DFT results

Task: estimate the r2SCAN result for Mg2Be2P2S (R-3m).
Answer: enthalpy of formation -0.89 eV/atom

Q: What does r2SCAN give for ThRhPd2 (P4/mmm)?
A: The total magnetic moment per atom is 0.00 μB/atom.

Q: What does r2SCAN give for Ti2CuSb3 (P-4m2)?
A: The computed bandgap energy is 0.00 eV.

Q: What does r2SCAN give for Cs2Cd2W3O12 (R3)?
A: The cell volume per atom is 24.9 Å³ per atom.

Task: estimate the r²SCAN+rVV10 result for BaCN2 (C2/m).
Answer: total magnetic moment per atom 0.00 μB/atom

Q: What does r2SCAN give for RbAgBi2O4 (P-3m1)?
A: The ion-clamped dielectric constant (r²SCAN) is 5.48.

Q: What does the Bethe-Salpeter equation (on r²SCAN's bands) give for SrSeO3 (Pnma)?
A: The total oscillator strength f_tot of the first bright exciton is 0.92 per nm³, the E(S1) − E(T1) is 781.5 meV, the oscillator strength of the first bright exciton along its strongest polarization direction is 2.8 per nm³, the Bethe-Salpeter binding energy Eb of the first singlet exciton is 1.246 eV, the E(first bright exciton) − E(S1) is 0.000 meV and the splitting between the lowest singlet and the first non-dark singlet is 0.000 meV.

Task: estimate the r²SCAN+rVV10 result for SmAuBi2 (P4/nmm) (remark: 4f moments left out).
Answer: total magnetic moment per atom 0.00 μB/atom

Task: estimate the HSE06 result for K2ZrV2O8 (P-3).
Answer: computed direct gap Eg^dir 5.14 eV

Q: What does r²SCAN with the coupling to phonons give for RuZn (P4/nmm)?
A: The γ (r2SCAN) is 2.54 mJ/(mol K²).

Q: What does r²SCAN+rVV10 give for KBaInI4 (I212121)?
A: The cell volume per atom is 40.5 Å³ per atom.

Q: What does r²SCAN+rVV10 give for NbO2F (P4/mmm)?
A: The enthalpy of formation is -2.96 eV/atom.